crystal & space group & system & functional & result \\
\hline
AlAu$_{2}$Cu & I$\bar{4}$m2 & - & DFT (r2SCAN) & electronic density of states near the Fermi level (within about 0.2 eV) 0.237 states/eV per atom; Hill-averaged shear modulus G$_{H}$ 24.67 GPa; Young's modulus E in the Hill approximation 70.27 GPa; C$_{11}$ 174.4 GPa; C$_{12}$ 170.9 GPa; C$_{13}$ 121.5 GPa \\
C$_{2}$TaTi & P4/mmm & - & DFT-LDA & electronic density of states near the Fermi level (within about 0.2 eV) 0.290 states/eV per atom; average Fermi velocity 6.863 10⁵ m/s; Hill-averaged shear modulus G$_{H}$ 239.4 GPa; Young's modulus E in the Hill approximation 576.6 GPa; C$_{11}$ 629.7 GPa; C$_{12}$ 221.7 GPa \\
NaCl-type hafnium(IV) carbide & - & at 4 GPa & DFT (PBE) & electronic density of states near the Fermi level (within about 0.2 eV) 0.141 states/eV per atom \\
ReW & Pm$\bar{3}$m & - & optB88-vdW & electronic density of states near the Fermi level (within about 0.2 eV) 0.892 states/eV per atom; directionally averaged bare plasma frequency 8.774 eV; direction-averaged ρλ 4.761 10⁻¹⁶ Ω m² \\